Calculated properties

We ran ωB97X-D3(BJ) on gaseous TiEt4⁺ (doublet, rearranged, cation of: tetraethyltitanium) and found that its Ti-C distance (min.) is 2.023 Å.
We ran ωB97X-D3(BJ) on gaseous Ti(C5Me5)H3⁺ (doublet, rearranged, cation of: trihydrido(pentamethylcyclopentadienyl)titanium) and found that its Ti-C distance (min.) is 2.330 Å and its Ti-H distance (min.) is 1.702 Å.